DFT results

- Ti at the Σ27 (115)[1$\bar{1}$0] symmetric tilt grain boundary of fcc Cu, substituted for Cu, areal solute concentration 3.01 atoms/nm²: LAK + Landauer transport (remark: the same calculation in r2SCAN missed its lab check on pure metals' clean boundaries; may depend on the cell's size; may not be converged) specific resistance added to the clean boundary's 0.253 fΩ m², specific resistance 0.377 fΩ m², mean electron reflection probability 29.8 %, Landauer conductance per area 0.7905 ×10¹⁵ S/m²
- Ru at the Σ9 (114)[1-10] symmetric tilt grain boundary in bcc W, substituting for W, 2.35 solute atoms per nm²: LAK + Landauer transport (remark: the same calculation in r2SCAN missed its lab check on pure metals' clean boundaries; may not be converged) specific resistance added to the clean boundary's 0.080 fΩ m², specific resistance 1.62 fΩ m², mean electron reflection probability 55.4 %, Landauer conductance per area 0.3416 ×10¹⁵ S/m²
- Ag at the Σ11(113)[1$\bar{1}$0] STGB in bcc Mo, substituted for Mo, areal solute concentration 1.01 atoms/nm²: r2SCAN + Landauer transport (remark: this method missed its lab check on pure metals' clean boundaries; may not be converged) specific resistance added to the clean boundary's 0.024 fΩ m², specific resistance 0.882 fΩ m², mean electron reflection probability 51.8 %, Landauer conductance per area 0.5876 ×10¹⁵ S/m²
- P substitutionals on Ti sites at the (101) TB in C54 TiSi$_{2}$, solute coverage 2.49 nm⁻², axes a < b < c: PBEsol + Landauer transport (remark: the same calculation in r2SCAN missed its lab check on pure metals' clean boundaries; the solute changed the boundary's structure; may not be converged) specific resistance added to the clean boundary's 0.174 fΩ m², specific resistance 1.14 fΩ m², mean electron reflection probability 42.4 %, Landauer conductance per area 0.3705 ×10¹⁵ S/m²
- Co at the grain boundary of a Σ3 (112)[1$\bar{1}$0] symmetric tilt bicrystal of fcc Rh, substituted for Rh, areal solute concentration 2.83 atoms/nm²: PBEsol + Landauer transport (remark: the same calculation in r2SCAN missed its lab check on pure metals' clean boundaries; the functionals differ widely on the added resistance; what a magnetic solute adds depends strongly on the functional; may not be converged) specific resistance added to the clean boundary's 0.040 fΩ m², specific resistance 0.425 fΩ m², mean electron reflection probability 49.5 %, Landauer conductance per area 1.163 ×10¹⁵ S/m²
- Ta at the Σ5 (310)[001] symmetric tilt grain boundary of Ir (fcc), substituted for Ir, areal solute concentration 1.07 atoms/nm²: PBEsol + Landauer transport (remark: the same calculation in r2SCAN missed its lab check on pure metals' clean boundaries; may not be converged) specific resistance added to the clean boundary's 0.052 fΩ m², specific resistance 0.836 fΩ m², mean electron reflection probability 63.2 %, Landauer conductance per area 0.7563 ×10¹⁵ S/m²
- Co_Ru at the Σ5(210)[001] STGB in RuAl (CsCl structure), 0.84 solute atoms/nm²: PBEsol + Landauer transport (remark: the same calculation in r2SCAN missed its lab check on pure metals' clean boundaries; what a magnetic solute adds depends strongly on the functional; may not be converged) specific resistance added to the clean boundary's 0.13 fΩ m², specific resistance 1.83 fΩ m², mean electron reflection probability 71.0 %, Landauer conductance per area 0.3881 ×10¹⁵ S/m²
- Ti at the Σ5 (001) twist grain boundary in fcc Al, substituting for Al, 1.25 solute atoms per nm²: LAK + Landauer transport (remark: the same calculation in r2SCAN missed its lab check on pure metals' clean boundaries; the solute changed the boundary's structure; may not be converged) specific resistance added to the clean boundary's 0.129 fΩ m², specific resistance 0.431 fΩ m², mean electron reflection probability 38.3 %, Landauer conductance per area 0.8875 ×10¹⁵ S/m²
- zinc replacing nickel at a Σ9 (221)/[1$\bar{1}$0] symmetrical tilt grain boundary in NiAl with the CsCl structure, 1.35 solute atoms/nm²: r2SCAN + Landauer transport (remark: this method missed its lab check on pure metals' clean boundaries; a lower structure may exist; may not be converged) specific resistance added to the clean boundary's -0.060 fΩ m², specific resistance 1.05 fΩ m², mean electron reflection probability 52.6 %, Landauer conductance per area 0.5016 ×10¹⁵ S/m²
- F at the (21-31) twin boundary in hcp Ru, substituting for Ru, 3.21 solute atoms per nm²: r2SCAN + Landauer transport (remark: this method missed its lab check on pure metals' clean boundaries; the solute changed the boundary's structure; may not be converged) specific resistance added to the clean boundary's 0.132 fΩ m², specific resistance 0.899 fΩ m², mean electron reflection probability 57.7 %, Landauer conductance per area 0.6413 ×10¹⁵ S/m²
- Ag substituted for Cu at the (211) twin boundary of the θ phase CuAl$_{2}$, 2.71 solute atoms/nm²: r2SCAN + Landauer transport (remark: this method missed its lab check on pure metals' clean boundaries; may include another fault beside the boundary; may not be converged) specific resistance added to the clean boundary's 0.018 fΩ m², specific resistance 0.932 fΩ m², mean electron reflection probability 47.0 %, Landauer conductance per area 0.5042 ×10¹⁵ S/m²
- Mn substituting for Co at the Σ5 (310)[001] symmetric tilt grain boundary in fluorite CoSi2, 1.12 solute atoms per nm²: LDA + Landauer transport (remark: the same calculation in r2SCAN missed its lab check on pure metals' clean boundaries; a lower structure may exist; what a magnetic solute adds depends strongly on the functional; may not be converged) specific resistance added to the clean boundary's 0.15 fΩ m², specific resistance 2.35 fΩ m², mean electron reflection probability 65.6 %, Landauer conductance per area 0.2791 ×10¹⁵ S/m²
- Ru-on-Mo substitutional defect at a C11b MoSi$_{2}$ (112)/[1$\bar{1}$0] symmetric tilt boundary, 2.44 solute atoms/nm²: r2SCAN + Landauer transport (remark: this method missed its lab check on pure metals' clean boundaries; may not be converged; sensitive to the cell, as the crystal has few channels) specific resistance added to the clean boundary's 19.4 fΩ m², specific resistance 34.3 fΩ m², mean electron reflection probability 81.7 %, Landauer conductance per area 0.02383 ×10¹⁵ S/m²
- Mo substituting for Al at the Σ5 (310)[001] symmetric tilt grain boundary in L12 Al$_{3}$Sc, 1.89 solute atoms/nm²: LAK + Landauer transport (remark: the same calculation in r2SCAN missed its lab check on pure metals' clean boundaries; may not be converged) specific resistance added to the clean boundary's -0.010 fΩ m², specific resistance 1.80 fΩ m², mean electron reflection probability 51.0 %, Landauer conductance per area 0.2830 ×10¹⁵ S/m²